optB88-vdW//rev-vdW-DF2 run on AlH3F_ads → AlH2F_ads + H_ads on aluminum-terminated RuAl(100) (remark: this method puts whole depositions too far uphill) finished: ΔE_r (each adsorbed species calculated separately) = 0.54 eV
rev-vdW-DF2//r2SCAN+rVV10 run on α-cristobalite SiO2(101) terminated by 4.9 non-geminal single silanol groups per nm², reaction O-Hf(NEtMe)3* → O-HfH(NEtMe)2* + MeN=CHMe (β-hydride elimination; following O-H* + Hf(NEtMe)4 → O-Hf(NEtMe)3* + HNEtMe; the grafted Hf is bonded to one O and one OH of the surface), A = 1.63 nm² per surface cell (remark: not checked against measurements) finished: energy change of reaction, final state = separated products = 2.09 eV, reaction energy to infinitely separated products (best site among those sampled) = 1.94 eV, ΔE(ads. products), pre-desorption reaction energy = 1.15 eV, product desorption energy = 0.94 eV
r2SCAN+rVV10//rev-vdW-DF2 run on HI* + O* → OH* + I* on the silicon-terminated (111) surface of NiSi2 (remark: not checked against measurements) finished: ΔE_r (each adsorbed species calculated separately) = -2.50 eV
optB88-vdW//rev-vdW-DF2 run on NH3(ads) → NH2(ads) + H(ads) on Mo(110) at a F precoverage of 7.1 nm⁻², in-plane cell area 1.12 nm² (remark: not checked against measurements) finished: ΔE_r (each adsorbed species calculated separately) = -0.29 eV